First-principles data

cubic Ta4H3 [I-43d, cubic] by r2SCAN+rVV10 → net magnetization 0.00 Bohr magnetons per atom
LaMoN3 [R3c] by PBEsol → net magnetization 0.00 Bohr magnetons per atom